First-principles data

At the DFT (PBEsol) level, N2NbTa (P-6) ((0001) biaxial strain, ε = -0.8%) shows a strain normal to the (0001) plane of 0.428 %.
According to DFT (r2SCAN), O3RuTi (R3c) ((0001) biaxial strain, ε = -2%) has a strain normal to the (0001) plane of 2.518 %.
At the PBE+D3(BJ) level, S5Se3Sn4 (P3m1) ((0001) biaxial strain, ε = +2.4%) shows a strain normal to the (0001) plane of -2.149 %.
At the DFT (PBE) level, EuPbS2 (R-3m) (-4.5% biaxial strain in the (0001) plane) shows a strain normal to the (0001) plane of 4.242 %.
At the DFT-LDA level, CMo (P3m1) ((0001) biaxial strain, ε = -1.5%) shows a strain normal to the (0001) plane of 1.610 %.
At the DFT (PBEsol) level, anti-CdI2-type CW2 ((0001) biaxial strain, ε = +0.8%) shows a strain normal to the (0001) plane of -0.776 %.
According to DFT-LDA, LaO6Sc2Y (P-3m1) ((0001) biaxial strain, ε = +0.75%) has a strain normal to the (0001) plane of -0.816 %.
At the DFT (PBE) level, Co9FeMnPt (P3m1) ((0001) biaxial strain, ε = -1%) shows a strain normal to the (0001) plane of 0.566 %.
According to PBE+D3(BJ), Sn2SSe2Te (P3m1) (+1% biaxial strain in the (0001) plane) has a strain normal to the (0001) plane of -1.174 %.
According to DFT (PBE), wurtzite CdS (P63mc) (+0.75% biaxial strain in the (0001) plane) has a strain normal to the (0001) plane of -0.673 %.
At the DFT (r2SCAN) level, As5In6N (P31m) ((0001) biaxial strain, ε = +2.4%) shows a strain normal to the (0001) plane of -1.264 %.
At the DFT (PBEsol) level, BiO6Sr2Ta (R-3) ((0001) biaxial strain, ε = +1%) shows a strain normal to the (0001) plane of -0.835 %.
According to DFT (PBEsol), A7 Sb ((0001) biaxial strain, ε = -2%) has a strain normal to the (0001) plane of 2.275 %.
At the DFT (PBEsol) level, HfZrN2 (P-6m2) (-3% biaxial strain in the (0001) plane) shows a strain normal to the (0001) plane of 1.680 %.
At the PBE+D3(BJ) level, WMoSe4 (P-6m2) (+1% biaxial strain in the (0001) plane) shows a strain normal to the (0001) plane of -0.389 %.
According to DFT (PBEsol), Mn6PdRu (P-6m2) ((0001) biaxial strain, ε = -0.75%) has a strain normal to the (0001) plane of 0.452 %.
At the PBE+D3(BJ) level, CrGeTe3 (R-3) ((0001) biaxial strain, ε = -2%) shows a strain normal to the (0001) plane of 2.091 %.
According to DFT (PBE), Al2AsSb (R3m) ((0001) biaxial strain, ε = +0.75%) has a strain normal to the (0001) plane of -0.361 %.
According to PBE+D3(BJ), CdCl2-type Cl2Ni ((0001) biaxial strain, ε = -2%) has a strain normal to the (0001) plane of 1.337 %.
At the rev-vdW-DF2 level, Bi2Pb2Se5 (P-3m1) ((0001) biaxial strain, ε = +2%) shows a strain normal to the (0001) plane of -2.234 %.
According to DFT (PBEsol), β-MoSi2 ((0001) biaxial strain, ε = +1.2%) has a strain normal to the (0001) plane of -0.691 %.
At the DFT (r2SCAN) level, Cd3Se2Te (P3m1) ((0001) biaxial strain, ε = +2%) shows a strain normal to the (0001) plane of -1.690 %.
At the DFT (PBEsol) level, SSe4Sn5 (R-3m) ((0001) biaxial strain, ε = +0.5%) shows a strain normal to the (0001) plane of -0.525 %.
According to PBE+D3(BJ), Ga2SeTe (R3m) ((0001) biaxial strain, ε = +1%) has a strain normal to the (0001) plane of -0.732 %.
According to PBE+D3(BJ), 4H(b)-Se2Ta ((0001) biaxial strain, ε = -1.2%) has a strain normal to the (0001) plane of 0.495 %.
According to PBE+D3(BJ), Mo2PtS8Ti (P3m1) ((0001) biaxial strain, ε = +2%) has a strain normal to the (0001) plane of -1.016 %.
At the DFT (PBEsol) level, N6Ta5 (P63/mcm) ((0001) biaxial strain, ε = +2%) shows a strain normal to the (0001) plane of -1.302 %.
According to DFT (PBEsol), Cu6Zn (R-3m) ((0001) biaxial strain, ε = +1.5%) has a strain normal to the (0001) plane of -1.020 %.
According to DFT (PBE), AsIn4P2Sb (R3m) ((0001) biaxial strain, ε = -0.8%) has a strain normal to the (0001) plane of 0.455 %.
According to DFT (PBEsol), C2NbTa (R-3m) ((0001) biaxial strain, ε = +1.2%) has a strain normal to the (0001) plane of -0.888 %.
According to r2SCAN+D3(BJ), WZrS3Se (P3m1) (+2.4% biaxial strain in the (0001) plane) has a strain normal to the (0001) plane of -0.862 %.
According to DFT (PBEsol), S2SeZn3 (P3m1) ((0001) biaxial strain, ε = +3.6%) has a strain normal to the (0001) plane of -2.222 %.